Calculated properties

K₃AlSe₃ [P2₁/c]
functional: r²SCAN + SOC
valence-band spin splitting: 0.00 meV
spin-splitting coefficient αVB: 0.00 eV Å
spin splitting ΔCB: 0.00 meV
conduction band spin splitting parameter αc: 0.00 eV Å

ZrWMoO₈ (zirconium tungstomolybdate) [P3m1]
functional: r²SCAN + SOC
valence-band spin splitting: 0.00 meV
spin splitting ΔCB: 0.00 meV

Ca₂BiInO₆ [P2₁/c]
functional: r²SCAN + SOC
valence-band spin splitting: 0.00 meV
spin-splitting coefficient αVB: 0.00 eV Å
spin splitting ΔCB: 0.00 meV
conduction band spin splitting parameter αc: 0.00 eV Å

BiS₂ (bismuth disulfide) [C2/m]
functional: r²SCAN + SOC
valence-band spin splitting: 0.00 meV
spin-splitting coefficient αVB: 0.00 eV Å
spin splitting ΔCB: 0.00 meV
conduction band spin splitting parameter αc: 0.00 eV Å

K₂AgCdCl₅ [Cmc2₁]
functional: r²SCAN + SOC
valence-band spin splitting: 100 meV
spin-splitting coefficient αVB: 0.46 eV Å
spin splitting ΔCB: 0.00 meV

AgTeO3 [P21/c]
functional: r²SCAN + SOC
valence-band spin splitting: 0.00 meV
spin-splitting coefficient αVB: 0.00 eV Å
spin splitting ΔCB: 0.00 meV
conduction band spin splitting parameter αc: 0.00 eV Å

PbSnO4 [Cmmm]
functional: r²SCAN + SOC
valence-band spin splitting: 0.00 meV
spin-splitting coefficient αVB: 0.00 eV Å
spin splitting ΔCB: 0.00 meV
conduction band spin splitting parameter αc: 0.00 eV Å

HP-potassium triborate
functional: r²SCAN + SOC
valence-band spin splitting: 0.00 meV
spin-splitting coefficient αVB: 0.00 eV Å
spin splitting ΔCB: 0.00 meV
conduction band spin splitting parameter αc: 0.00 eV Å

K₃AtBr₂ [P3̄m1]
functional: r²SCAN + SOC
valence-band spin splitting: 0.00 meV
spin-splitting coefficient αVB: 0.00 eV Å
spin splitting ΔCB: 0.00 meV
conduction band spin splitting parameter αc: 0.00 eV Å

C10H10F6O [P-1]
functional: r²SCAN + SOC
valence-band spin splitting: 0.00 meV
spin-splitting coefficient αVB: 0.00 eV Å
spin splitting ΔCB: 0.00 meV
conduction band spin splitting parameter αc: 0.00 eV Å

RbB₃N₂H₁₂ [P2₁/c]
functional: r²SCAN + SOC
valence-band spin splitting: 0.00 meV
spin-splitting coefficient αVB: 0.00 eV Å
spin splitting ΔCB: 0.00 meV
conduction band spin splitting parameter αc: 0.00 eV Å

RbScTi₂O₆ [C2/c]
functional: r²SCAN + SOC
valence-band spin splitting: 0.00 meV
spin-splitting coefficient αVB: 0.00 eV Å
spin splitting ΔCB: 0.00 meV
conduction band spin splitting parameter αc: 0.00 eV Å

La2Te4O11 [C2/c]
functional: r²SCAN + SOC
valence-band spin splitting: 0.00 meV
spin-splitting coefficient αVB: 0.00 eV Å
spin splitting ΔCB: 0.00 meV
conduction band spin splitting parameter αc: 0.00 eV Å

CaSb₃O₄Br₃ [I4mm]
functional: r²SCAN + SOC
valence-band spin splitting: 0.00 meV
spin splitting ΔCB: 0.00 meV

K8P2S [Immm]
functional: r²SCAN + SOC
valence-band spin splitting: 0.00 meV
spin-splitting coefficient αVB: 0.00 eV Å
spin splitting ΔCB: 0.00 meV
conduction band spin splitting parameter αc: 0.00 eV Å

BiAlV₂O₈ [P3̄m1]
functional: r²SCAN + SOC
valence-band spin splitting: 0.00 meV
spin-splitting coefficient αVB: 0.00 eV Å
spin splitting ΔCB: 0.00 meV
conduction band spin splitting parameter αc: 0.00 eV Å

Tl5BrCl4 [R-3m]
functional: r²SCAN + SOC
valence-band spin splitting: 0.00 meV
spin-splitting coefficient αVB: 0.00 eV Å
spin splitting ΔCB: 0.00 meV
conduction band spin splitting parameter αc: 0.00 eV Å

PbSCl [C2/m]
functional: r²SCAN + SOC
valence-band spin splitting: 0.00 meV
spin-splitting coefficient αVB: 0.00 eV Å
spin splitting ΔCB: 0.00 meV
conduction band spin splitting parameter αc: 0.00 eV Å

Ag₃(NO₃)₂(N₃) [Cmc2₁]
functional: r²SCAN + SOC
valence-band spin splitting: 4 meV
spin-splitting coefficient αVB: 0.05 eV Å
spin splitting ΔCB: 1 meV

Na2LiLaCl6 [R3]
functional: r²SCAN + SOC
valence-band spin splitting: 0.00 meV
spin splitting ΔCB: 6 meV

ZnInGaTe3S [P1]
functional: r²SCAN + SOC
valence-band spin splitting: 13 meV
spin-splitting coefficient αVB: 0.45 eV Å
spin splitting ΔCB: 9 meV
conduction band spin splitting parameter αc: 0.43 eV Å

PaCu₅ [F4̄3m]
functional: r²SCAN + SOC
valence-band spin splitting: 160 meV
spin splitting ΔCB: 18 meV

C₉H₉N₃O₅ [P1̄]
functional: r²SCAN + SOC
valence-band spin splitting: 0.00 meV
spin-splitting coefficient αVB: 0.00 eV Å
spin splitting ΔCB: 0.00 meV
conduction band spin splitting parameter αc: 0.00 eV Å

Sn₃S₂I₂ [C2/m]
functional: r²SCAN + SOC
valence-band spin splitting: 0.00 meV
spin-splitting coefficient αVB: 0.00 eV Å
spin splitting ΔCB: 0.00 meV
conduction band spin splitting parameter αc: 0.00 eV Å

C₈H₁₄O₁₀S₂ [P2₁]
functional: r²SCAN + SOC
valence-band spin splitting: 0.00 meV
spin splitting ΔCB: 0.00 meV

Te (tellurium) [P6₃mc]
functional: r²SCAN + SOC
valence-band spin splitting: 50 meV
spin-splitting coefficient αVB: 0.91 eV Å
spin splitting ΔCB: 17 meV

ScAlTe₃ [Ama2]
functional: r²SCAN + SOC
valence-band spin splitting: 4 meV
spin-splitting coefficient αVB: 0.12 eV Å
spin splitting ΔCB: 0.00 meV
conduction band spin splitting parameter αc: 0.11 eV Å

SrTiGeO₅ [P2₁/c]
functional: r²SCAN + SOC
valence-band spin splitting: 0.00 meV
spin-splitting coefficient αVB: 0.00 eV Å
spin splitting ΔCB: 0.00 meV
conduction band spin splitting parameter αc: 0.00 eV Å

BaSrAsH [P6₃mc]
functional: r²SCAN + SOC
valence-band spin splitting: 70 meV
spin splitting ΔCB: 23 meV

Cs₃ScF₆ (tricesium hexafluoroscandate) [P2₁/c]
functional: r²SCAN + SOC
valence-band spin splitting: 0.00 meV
spin-splitting coefficient αVB: 0.00 eV Å
spin splitting ΔCB: 0.00 meV
conduction band spin splitting parameter αc: 0.00 eV Å

MgZnGeO₄ [P4₁22]
functional: r²SCAN + SOC
valence-band spin splitting: 0.00 meV
spin splitting ΔCB: 0.00 meV

CsLiThTe₃ [Cmcm]
functional: r²SCAN + SOC
valence-band spin splitting: 0.00 meV
spin-splitting coefficient αVB: 0.00 eV Å
spin splitting ΔCB: 0.00 meV
conduction band spin splitting parameter αc: 0.00 eV Å